DFT results

According to r2SCAN+rVV10, Rb2Pt3Te4 [Fmmm] has a density ρ of 7.55 g/cm³ and a cohesive energy E_c of 4.00 eV atom⁻¹.
At the r2SCAN level, YB3O6 [Ibam] shows a density ρ of 3.69 g/cm³, a formation energy with respect to competing phases of 0 meV atom⁻¹ and a cohesive energy E_c of 6.94 eV atom⁻¹.